DFT results

harmonic transition-state theory on rev-vdW-DF2 predicts that the Mo(C₂H₅)Cl₃ + H → MoCl₃ + C₂H₆ reaction with all species adsorbed on Mo(110) (remark: this method missed its lab check on barriers; further bonds break past the saddle) has a base-10 logarithm of the per-site reverse rate constant in s⁻¹ at 300 °C and unit coverages of 12.3.

harmonic transition-state theory on rev-vdW-DF2 predicts that *SiH₃N(C(CH₃)(NCH₃))(CH₃) → *SiH₂N(C(CH₃)(NCH₃))(CH₃) + *H over Ru(101̄1) (remark: this method missed its lab check on barriers; it probably has a faster way to split; no saddle, as the path falls straight to the products; a reactant or product has no intact minimum) has a base-10 logarithm of the per-site reverse rate constant in s⁻¹ at 300 °C and unit coverages of 6.3.

harmonic transition-state theory on rev-vdW-DF2 gives the splitting of surface-bound SiBr₂ into surface-bound SiBr and one bromine adatom on the silicon/titanium-terminated (131) face of C54 TiSi₂ (a-axis shortest, c-axis longest) (remark: this method missed its lab check on barriers; a lower minimum than the products' lies just after the saddle; no saddle, as the path falls straight to the products; a reactant or product has no intact minimum) a base-10 logarithm of the per-site reverse rate constant in s⁻¹ at 300 °C and unit coverages of 13.1.

harmonic transition-state theory on RPBE//rev-vdW-DF2 predicts that the reaction Si3H8* → SiH3SiH2SiH2* + H* on Mo/Si-terminated tetragonal MoSi2(110) (remark: a bond is so stretched that an adsorbate may be little more than its pieces; it probably has a faster way to split) has a base-10 logarithm of the per-site reverse rate constant in s⁻¹ at 300 °C and unit coverages of 4.2.

harmonic transition-state theory on rev-vdW-DF2 gives the reaction CoCp(CO)2* → Co(cyclo[CCHCHCHCH])(CO)2* + H* on Al/Co-terminated CoAl(110) (remark: this method missed its lab check on barriers; it probably has a faster way to split) a base-10 logarithm of the per-site reverse rate constant in s⁻¹ at 300 °C and unit coverages of 7.0 and a common logarithm of the reaction probability per molecule striking the surface from the gas at 300 °C of 0.0.

harmonic transition-state theory on rev-vdW-DF2 predicts that SiN* dissociation to N* and Si* on the Al-terminated Al₃Ta(110) surface (remark: this method missed its lab check on barriers; a lower minimum than the products' lies just after the saddle) has a base-10 logarithm of the per-site reverse rate constant in s⁻¹ at 300 °C and unit coverages of 12.6.